Relaxed structures from a DFT study of Al on Cd's site at the Cd core of the 30° Shockley partial in CdTe (F-43m)

They can include metastable forms and reference structures, such as a clean host or a free molecule. Learned potentials proposed many of the starting structures, and made any amorphous part.

The defect in the dipole's cell (AlCd287Te288, charge -1), relaxed in r2SCAN:
576
Lattice="24.8616 -22.7179 1.0841 23.4425 22.7179 -1.3517 0 0 18.5481" pbc="T T T"
Cd 33.181 11.874 -0.673
Cd 17.085 11.751 -0.554
Te 17.126 14.612 -0.551
Te 27.883 7.099 -0.451
Cd 22.48 8.003 -0.455
Cd 30.538 8.034 -0.546
Te 22.477 10.844 -0.49
Te 30.532 10.855 -0.534
Cd 25.147 11.807 -0.493
Te 25.175 14.642 -0.465
Cd 19.814 15.551 -0.474
Cd 27.852 15.611 -0.507
Te 19.884 18.402 -0.392
Te 27.9 18.442 -0.421
Cd 22.576 19.371 -0.374
Te 33.193 3.376 -0.302
Te 30.874 -0.516 -0.142
Cd 17.45 0.374 -0.054
Cd 25.524 0.466 -0.144
Cd 33.479 0.504 -0.074
Te 20.357 -4.249 0.128
Cd 31.102 -3.37 0.108
Cd 23.016 -3.311 0.06
Te 36.621 -4.211 0.213
Te 17.763 -8.034 0.344
Cd 36.603 -7.099 0.327
Cd 15.045 -3.247 0.346
Cd 12.417 -7.073 0.613
Cd 39.336 -3.402 0.607
Te 9.738 -8.036 0.732
Te 12.399 -4.279 0.69
Cd 7.136 -3.279 0.847
Te 39.607 -0.519 0.9
Te 47.59 -0.501 0.852
Cd 44.943 0.466 0.911
Te 7.234 -0.448 0.962
Cd 4.598 0.502 1.084
Te 4.869 3.334 1.324
Cd 7.592 4.254 1.335
Cd 39.968 4.382 1.31
Te 7.652 7.106 1.44
Te 39.927 7.183 1.402
Cd 37.253 0.743 1.548
Te 13.119 3.177 1.614
Te 37.255 3.506 1.614
Cd 10.371 7.977 1.553
Cd 34.56 8.098 1.622
Te 34.505 10.905 1.641
Cd 13.07 11.783 1.643
Te 15.761 7.031 1.734
Cd 15.778 4.165 1.782
Te 31.903 6.951 1.798
Cd 18.438 7.971 1.82
Te 18.444 10.827 1.773
Te 26.5 10.873 1.828
Cd 21.121 11.775 1.827
Cd 29.17 11.831 1.772
Te 21.157 14.622 1.846
Te 29.184 14.655 1.805
Te 21.274 3.298 1.933
Al 31.936 4.296 1.871
Te 23.851 7.079 1.874
Cd 26.504 8.046 1.858
Cd 23.837 15.583 1.858
Te 23.898 18.423 1.94
Cd 26.582 19.4 1.905
Cd 13.592 0.309 1.984
Te 29.468 3.353 1.954
Cd 23.932 4.243 1.965
Te 34.889 -0.506 2.22
Te 26.903 -0.45 2.189
Cd 21.51 0.47 2.173
Cd 29.565 0.453 2.172
Te 18.875 -0.488 2.259
Cd 24.393 -18.446 2.438
Te 32.494 -4.268 2.444
Te 24.393 -4.239 2.382
Cd 27.061 -3.299 2.373
Te 21.706 -19.421 2.51
Te 24.468 -15.609 2.525
Cd 27.157 -14.659 2.499
Te 27.173 -11.815 2.523
Cd 29.862 -10.887 2.539
Te 21.786 -8.02 2.542
Te 29.848 -8.036 2.495
Cd 24.458 -7.077 2.483
Cd 35.192 -3.396 2.506
Cd 19.004 -3.312 2.452
Cd 19.178 -14.612 2.618
Te 35.245 -11.872 2.622
Cd 21.824 -10.848 2.566
Cd 32.54 -7.135 2.553
Te 16.367 -4.292 2.629
Te 19.145 -11.794 2.664
Te 37.947 -8.061 2.66
Cd 16.411 -7.102 2.671
Cd 13.751 -10.866 2.846
Te 13.743 -8.055 2.912
Cd 40.646 -7.167 2.851
Te 40.705 -4.3 2.926
Cd 43.416 -3.374 3.014
Cd 11.123 -3.276 3.035
Cd 8.411 -7.073 3.057
Te 8.441 -4.258 3.147
Te 43.597 -0.522 3.22
Cd 40.986 0.507 3.228
Te 11.188 -0.473 3.329
Cd 8.578 0.537 3.261
Te 3.267 -0.476 3.395
Cd 0.619 0.48 3.447
Te 41.171 3.316 3.62
Te 8.947 3.344 3.661
Cd 38.605 8.131 3.735
Cd 11.718 4.176 3.863
Cd 35.851 4.44 3.906
Te 11.7 7.042 3.895
Te 35.905 7.229 3.941
Cd 14.397 7.949 4.049
Te 14.408 10.822 3.976
Cd 33.181 11.873 3.972
Te 17.216 3.278 4.144
Te 33.203 3.397 4.051
Cd 30.531 8.028 4.138
Te 22.478 10.849 4.15
Te 30.532 10.849 4.066
Cd 17.091 11.757 4.089
Te 17.128 14.616 4.09
Cd 27.853 15.613 4.13
Cd 19.883 4.218 4.242
Te 19.816 7.064 4.152
Te 27.875 7.092 4.173
Cd 22.485 8.009 4.192
Cd 25.148 11.809 4.152
Te 25.175 14.644 4.173
Cd 19.817 15.554 4.167
Te 19.884 18.404 4.248
Te 27.9 18.444 4.212
Te 25.341 3.298 4.276
Cd 27.981 4.276 4.295
Cd 22.576 19.371 4.266
Te 14.905 -0.505 4.494
Te 22.879 -0.478 4.499
Te 30.872 -0.503 4.518
Cd 25.526 0.465 4.503
Cd 33.476 0.519 4.481
Cd 17.524 0.47 4.58
Cd 28.404 -18.444 4.731
Te 28.418 -4.256 4.701
Cd 31.103 -3.36 4.749
Cd 23.024 -3.311 4.697
Te 25.705 -19.404 4.752
Cd 20.419 -18.436 4.837
Te 28.487 -15.6 4.815
Cd 31.189 -14.674 4.847
Cd 23.149 -14.648 4.848
Cd 25.831 -10.871 4.84
Te 25.804 -8.03 4.804
Cd 28.484 -7.105 4.805
Te 20.369 -4.258 4.769
Te 20.466 -15.607 4.929
Te 23.149 -11.814 4.881
Te 31.211 -11.821 4.86
Cd 33.915 -10.923 4.942
Te 33.916 -8.053 4.879
Cd 20.432 -7.082 4.863
Te 36.623 -4.219 4.857
Cd 15.026 -3.281 4.944
Cd 17.802 -10.854 4.99
Te 17.768 -8.039 4.983
Cd 36.602 -7.105 4.965
Te 15.117 -11.78 5.15
Cd 12.418 -7.085 5.247
Cd 39.336 -3.397 5.245
Te 12.394 -4.282 5.347
Te 9.736 -8.035 5.366
Cd 7.139 -3.284 5.476
Te 39.596 -0.513 5.539
Te 47.586 -0.501 5.491
Te 7.249 -0.451 5.586
Cd 44.939 0.466 5.551
Cd 4.61 0.503 5.719
Cd 12.497 0.304 5.827
Cd 39.908 4.374 5.94
Te 4.878 3.334 5.96
Cd 7.607 4.248 5.993
Te 39.923 7.178 6.041
Te 7.658 7.101 6.085
Cd 37.235 0.748 6.175
Te 13.036 3.167 6.181
Te 37.193 3.513 6.225
Cd 10.381 7.957 6.236
Cd 34.553 8.154 6.276
Te 34.536 10.956 6.282
Cd 13.065 11.786 6.283
Cd 15.746 4.072 6.439
Te 15.739 6.967 6.376
Te 31.914 7.128 6.437
Te 18.436 10.806 6.412
Cd 29.183 11.814 6.394
Te 29.185 14.643 6.434
Cd 31.906 4.318 6.5
Te 23.864 7.073 6.508
Cd 18.406 7.945 6.461
Cd 26.522 8.034 6.509
Te 26.51 10.864 6.461
Cd 21.112 11.763 6.469
Te 21.155 14.613 6.485
Cd 23.834 15.579 6.497
Cd 26.585 19.399 6.542
Te 21.291 3.299 6.569
Te 29.307 3.278 6.602
Cd 23.956 4.236 6.592
Te 23.9 18.42 6.578
Te 26.866 -0.498 6.833
Te 34.854 -0.482 6.819
Cd 29.513 0.445 6.834
Cd 21.522 0.47 6.806
Te 18.886 -0.477 6.889
Te 24.376 -4.259 7.023
Cd 27.046 -3.337 7.016
Te 21.703 -19.421 7.148
Cd 24.389 -18.446 7.075
Cd 27.154 -14.658 7.133
Te 29.847 -8.036 7.128
Cd 24.45 -7.095 7.122
Te 32.492 -4.268 7.079
Cd 35.181 -3.362 7.131
Cd 18.993 -3.304 7.071
Te 24.466 -15.609 7.16
Te 27.171 -11.815 7.157
Cd 21.819 -10.857 7.205
Cd 29.86 -10.886 7.172
Te 21.777 -8.029 7.183
Cd 32.538 -7.132 7.183
Cd 19.173 -14.619 7.257
Te 35.247 -11.886 7.271
Te 19.14 -11.801 7.302
Te 37.947 -8.06 7.3
Cd 16.423 -7.074 7.3
Te 16.358 -4.271 7.258
Cd 13.78 -10.835 7.485
Cd 40.645 -7.164 7.489
Te 13.757 -8.029 7.552
Te 40.702 -4.298 7.564
Cd 8.407 -7.076 7.695
Cd 43.412 -3.371 7.652
Cd 11.084 -3.216 7.663
Te 8.426 -4.262 7.784
Te 43.59 -0.519 7.859
Cd 8.645 0.431 7.899
Cd 40.978 0.51 7.868
Te 3.271 -0.477 8.027
Cd 0.622 0.479 8.082
Te 11.234 -0.486 8.154
Te 41.151 3.321 8.243
Te 8.931 3.282 8.309
Cd 38.596 8.129 8.374
Cd 11.704 4.034 8.522
Te 11.709 6.947 8.549
Cd 35.852 4.421 8.592
Te 35.908 7.217 8.573
Te 14.402 10.812 8.61
Cd 33.18 11.884 8.611
Cd 14.379 7.939 8.674
Te 30.523 10.89 8.721
Cd 17.086 11.751 8.723
Te 17.126 14.612 8.726
Te 17.208 3.229 8.787
Te 33.278 3.319 8.798
Te 19.816 7.051 8.782
Te 27.89 7.086 8.818
Cd 22.487 7.996 8.824
Cd 30.54 8.07 8.762
Te 22.484 10.84 8.784
Cd 25.156 11.802 8.784
Te 25.179 14.639 8.808
Cd 19.814 15.552 8.803
Cd 27.857 15.607 8.76
Te 27.902 18.44 8.849
Te 25.307 3.293 8.933
Cd 19.861 4.201 8.865
Cd 27.953 4.256 8.921
Te 19.883 18.404 8.884
Cd 22.575 19.372 8.902
Te 14.866 -0.553 8.961
Te 22.865 -0.484 9.143
Te 30.881 -0.516 9.15
Cd 25.513 0.462 9.141
Cd 17.45 0.376 9.218
Cd 33.496 0.507 9.152
Te 28.417 -4.271 9.342
Cd 23.012 -3.315 9.334
Te 25.703 -19.404 9.388
Cd 28.402 -18.445 9.363
Te 28.482 -15.601 9.449
Te 25.803 -8.038 9.442
Cd 28.484 -7.117 9.444
Te 20.353 -4.251 9.4
Cd 31.098 -3.363 9.386
Cd 20.402 -18.44 9.469
Cd 23.149 -14.653 9.486
Cd 31.18 -14.668 9.479
Te 23.149 -11.819 9.518
Te 31.208 -11.816 9.495
Cd 25.831 -10.878 9.478
Te 33.913 -8.041 9.513
Cd 20.427 -7.075 9.502
Te 36.617 -4.207 9.483
Te 20.465 -15.61 9.566
Cd 33.908 -10.906 9.571
Cd 17.805 -10.848 9.628
Te 17.764 -8.033 9.617
Cd 36.6 -7.093 9.601
Cd 15.046 -3.242 9.618
Te 15.123 -11.78 9.79
Cd 12.419 -7.067 9.887
Cd 39.33 -3.394 9.883
Te 9.74 -8.024 10.004
Te 12.401 -4.274 9.963
Cd 7.137 -3.279 10.119
Te 47.586 -0.5 10.127
Te 39.594 -0.513 10.178
Te 7.234 -0.447 10.234
Cd 44.938 0.466 10.187
Cd 4.598 0.502 10.358
Te 4.869 3.334 10.597
Cd 7.592 4.255 10.608
Cd 39.943 4.378 10.592
Te 7.652 7.107 10.713
Te 39.928 7.182 10.677
Cd 37.237 0.752 10.838
Cd 10.371 7.978 10.827
Te 13.123 3.179 10.889
Te 37.238 3.514 10.899
Cd 34.54 8.143 10.895
Te 34.535 10.95 10.915
Cd 13.068 11.788 10.918
Te 15.765 7.031 11.009
Te 18.449 10.826 11.047
Cd 29.174 11.84 11.045
Cd 15.784 4.166 11.056
Cd 31.946 4.289 11.135
Te 23.862 7.075 11.149
Te 31.908 7.112 11.062
Cd 18.443 7.969 11.094
Cd 26.525 8.031 11.134
Te 26.509 10.864 11.102
Cd 21.128 11.771 11.101
Te 21.162 14.619 11.119
Te 29.185 14.665 11.078
Cd 23.842 15.581 11.131
Te 21.268 3.297 11.208
Te 29.318 3.287 11.234
Cd 23.929 4.236 11.24
Te 23.901 18.421 11.213
Cd 26.586 19.396 11.178
Cd 13.597 0.311 11.26
Cd 21.507 0.47 11.447
Cd 29.519 0.457 11.448
Te 18.871 -0.487 11.533
Te 26.872 -0.497 11.464
Te 34.87 -0.501 11.486
Cd 27.044 -3.334 11.648
Cd 24.383 -18.449 11.711
Te 24.375 -4.26 11.656
Te 32.493 -4.274 11.716
Cd 19.007 -3.309 11.726
Te 21.693 -19.42 11.781
Te 24.465 -15.611 11.799
Cd 27.154 -14.662 11.772
Te 27.171 -11.818 11.797
Cd 21.822 -10.856 11.84
Cd 29.861 -10.892 11.813
Te 21.779 -8.029 11.815
Te 29.847 -8.042 11.769
Cd 24.452 -7.095 11.757
Cd 32.538 -7.137 11.826
Cd 35.186 -3.376 11.772
Cd 19.176 -14.615 11.893
Te 35.245 -11.871 11.896
Te 19.144 -11.798 11.938
Te 37.944 -8.055 11.936
Cd 16.422 -7.091 11.944
Te 16.37 -4.283 11.902
Cd 13.775 -10.84 12.119
Cd 40.644 -7.164 12.125
Te 13.754 -8.033 12.187
Te 40.7 -4.297 12.2
Cd 8.412 -7.066 12.33
Cd 43.411 -3.372 12.288
Cd 11.125 -3.271 12.309
Te 8.442 -4.251 12.421
Te 43.591 -0.52 12.496
Cd 8.578 0.537 12.534
Cd 40.978 0.511 12.501
Te 11.19 -0.469 12.601
Te 3.268 -0.479 12.669
Cd 0.62 0.479 12.72
Te 8.948 3.345 12.934
Te 41.161 3.319 12.902
Cd 38.595 8.128 13.005
Cd 11.719 4.177 13.136
Cd 35.852 4.42 13.232
Te 11.701 7.043 13.169
Te 35.906 7.217 13.199
Te 14.408 10.824 13.249
Cd 33.181 11.887 13.237
Cd 14.397 7.951 13.322
Te 17.22 3.28 13.421
Te 19.821 7.064 13.427
Cd 30.54 8.07 13.369
Te 22.485 10.846 13.424
Te 30.524 10.891 13.359
Cd 17.092 11.757 13.36
Cd 25.158 11.806 13.421
Te 17.129 14.616 13.361
Te 25.179 14.642 13.447
Cd 19.818 15.553 13.437
Cd 27.857 15.61 13.409
Te 33.278 3.324 13.492
Cd 19.889 4.218 13.521
Cd 27.953 4.256 13.533
Te 27.891 7.086 13.453
Cd 22.493 8.004 13.464
Te 19.885 18.404 13.519
Te 27.902 18.442 13.488
Cd 22.578 19.37 13.538
Te 25.307 3.294 13.571
Te 14.906 -0.501 13.771
Te 22.87 -0.484 13.774
Te 30.88 -0.516 13.776
Cd 25.517 0.464 13.766
Cd 33.493 0.511 13.795
Cd 17.527 0.471 13.856
Te 25.704 -19.404 14.022
Cd 28.402 -18.444 14.004
Te 20.365 -4.261 14.044
Te 28.415 -4.27 13.976
Cd 31.096 -3.361 14.017
Cd 23.02 -3.315 13.971
Cd 20.409 -18.438 14.113
Te 28.486 -15.6 14.089
Cd 23.148 -14.651 14.123
Cd 31.188 -14.674 14.121
Te 31.211 -11.821 14.135
Cd 25.829 -10.877 14.115
Te 25.801 -8.037 14.08
Cd 20.433 -7.085 14.138
Cd 28.482 -7.115 14.08
Te 36.611 -4.203 14.133
Te 20.465 -15.608 14.204
Te 23.148 -11.817 14.157
Cd 33.914 -10.922 14.216
Te 33.915 -8.052 14.153
Cd 36.597 -7.091 14.24
Cd 15.029 -3.277 14.22
Cd 17.806 -10.855 14.266
Te 17.769 -8.04 14.258
Te 15.123 -11.781 14.425
Cd 12.421 -7.076 14.523
Cd 39.328 -3.395 14.518
Te 9.739 -8.02 14.642
Te 12.396 -4.274 14.622
Cd 7.14 -3.283 14.752
Te 39.586 -0.51 14.812
Te 47.588 -0.502 14.764
Cd 44.941 0.465 14.822
Te 7.25 -0.45 14.86
Cd 4.611 0.502 14.992
Cd 12.495 0.306 15.101
Te 4.878 3.334 15.232
Cd 39.924 4.379 15.238
Cd 7.607 4.249 15.266
Te 39.923 7.182 15.314
Te 7.658 7.102 15.359
Cd 37.237 0.758 15.483
Te 13.035 3.169 15.456
Cd 10.381 7.958 15.509
Cd 34.549 8.156 15.511
Te 34.536 10.958 15.547
Te 37.209 3.519 15.564
Te 15.739 6.967 15.649
Cd 13.065 11.789 15.554
Cd 15.746 4.072 15.713
Te 31.912 7.131 15.692
Cd 18.406 7.946 15.733
Te 18.436 10.807 15.684
Te 26.51 10.867 15.742
Cd 21.113 11.764 15.737
Cd 29.184 11.817 15.694
Te 29.185 14.646 15.722
Cd 31.912 4.322 15.78
Te 23.867 7.075 15.789
Cd 26.525 8.038 15.76
Te 21.156 14.613 15.756
Cd 23.835 15.579 15.768
Cd 26.586 19.398 15.816
Te 21.292 3.3 15.857
Te 29.311 3.28 15.864
Cd 23.957 4.238 15.891
Te 23.901 18.42 15.851
Te 26.867 -0.498 16.097
Cd 29.515 0.446 16.068
Cd 21.523 0.47 16.081
Te 18.887 -0.478 16.166
Te 34.858 -0.467 16.152
Cd 24.393 -18.446 16.347
Te 24.376 -4.259 16.297
Te 32.494 -4.266 16.35
Cd 18.994 -3.305 16.347
Cd 27.046 -3.336 16.283
Te 21.707 -19.422 16.417
Te 24.467 -15.609 16.436
Cd 27.155 -14.657 16.408
Te 27.172 -11.814 16.434
Cd 29.861 -10.885 16.448
Te 29.848 -8.035 16.406
Cd 24.45 -7.094 16.396
Cd 35.181 -3.353 16.419
Cd 19.175 -14.617 16.531
Te 35.247 -11.885 16.545
Cd 21.819 -10.856 16.48
Te 21.778 -8.029 16.459
Cd 32.54 -7.131 16.457
Te 16.359 -4.271 16.533
Te 19.141 -11.8 16.58
Te 37.946 -8.056 16.57
Cd 16.424 -7.075 16.573
Cd 13.78 -10.836 16.752
Te 13.758 -8.03 16.826
Cd 40.646 -7.164 16.76
Te 40.703 -4.297 16.833
Cd 43.415 -3.374 16.923
Cd 11.085 -3.215 16.94
Cd 8.407 -7.075 16.972
Te 8.427 -4.261 17.061
Te 43.597 -0.522 17.131
Cd 40.984 0.504 17.131
Cd 8.645 0.431 17.175
Te 3.273 -0.478 17.3
Te 11.234 -0.485 17.43
Cd 0.624 0.479 17.355
Te 41.178 3.314 17.524
Te 8.929 3.282 17.582
Cd 38.599 8.127 17.644
Cd 11.702 4.034 17.795
Te 11.709 6.947 17.822
Te 35.895 7.224 17.829
Cd 35.837 4.437 17.9
Cd 14.378 7.938 17.945
Te 14.402 10.812 17.881
Te 17.204 3.227 18.063
Cd 19.855 4.203 18.144
Te 19.812 7.052 18.057
Te 14.867 -0.558 18.237
Te 25.346 3.301 18.227
Cd 27.984 4.28 18.158
Te 22.875 -0.477 18.418
Cd 28.405 -18.445 18.636
Te 28.417 -4.261 18.615
Te 25.706 -19.404 18.66
Cd 20.425 -18.437 18.745
Te 28.483 -15.6 18.724
Te 25.804 -8.033 18.717
Cd 28.484 -7.11 18.719
Te 20.469 -15.608 18.841
Cd 31.181 -14.668 18.754
Cd 23.152 -14.65 18.761
Te 23.151 -11.815 18.794
Te 31.209 -11.815 18.77
Cd 25.832 -10.873 18.753
Cd 33.909 -10.905 18.846
Te 33.914 -8.04 18.788
Cd 20.427 -7.074 18.777
Cd 17.799 -10.849 18.904
Te 15.115 -11.783 19.064
